First-principles data

Formula	Symmetry	System	Theory	Remark	Result
Cu	Fm-3m	Cr on Cu's site at the coherent twin boundary on (111)	DFT-r2SCAN	-	magnetic moment of Cr at the site nearest the fault plane 3.41 Bohr magnetons; magnetic moment of the chromium atom at a site remote from the fault plane 3.39 Bohr magnetons
Mg in fcc Rh at the Σ = 11 symmetric tilt boundary, GB plane (113), rotation axis [1$\bar{1}$0]	-	most open Rh substitutional site, solute coverage 1/0.84 nm⁻²	DFT-r2SCAN	this method missed its lab check	ΔE$_{seg}$ (bulk Rh substitutional reference, negative = exothermic segregation) -0.20 eV
wurtzite Al$_{0.75}$Sc$_{0.25}$N doped with 8.33% Ga on the cation sites	-	(0001) film, ε$_{xx}$ = ε$_{yy}$ = +2%, single SQS cell (Al$_{32}$Sc$_{12}$Ga$_{4}$N$_{48}$)	HSE06 on r2SCAN+rVV10 geometries	this method missed its lab check	calculated band gap (counting any defect levels) 4.4 eV
amorphous SiO$_{2}$ film surface with an areal OH density of 4.1/nm²	-	reaction O-H* + B2H6 → O-BH2* + BH3* + H2 (with further changes of bonds), surface cell area 1.45 nm²	ωB97M-V//r2SCAN+rVV10	not checked against measurements; one patch of a glass that a learned potential made; other bonds change too; the slab has a lower form	reaction energy before product desorption, relative to the separated reactants -0.11 eV; reaction energy between isolated reactants and isolated products -0.04 eV; energy cost of desorbing the volatile by-product 0.07 eV